DFT results

SrIrSi (P213) by PBEsol (remark: without LO-TO splitting) → top optical phonon 402 cm-1
Na3H2I (Immm) by PBEsol (remark: without LO-TO splitting) → top optical phonon 776 cm-1